Compound & Space group & System & Method & Result \\
\hline
(110) Mg₂Sc₂Co surface & I4/mmm & film thickness 8.8 Å & DFT (PBEsol) & computed energy band gap 0.00 eV \\
In8Te2Se3S3 & Pm & neutral H interstitial, 32-atom cell & r2SCAN+D3(BJ) & net spin magnetic moment per cell 0.928 Bohr magnetons; largest on-site spin moment 0.139 Bohr magnetons \\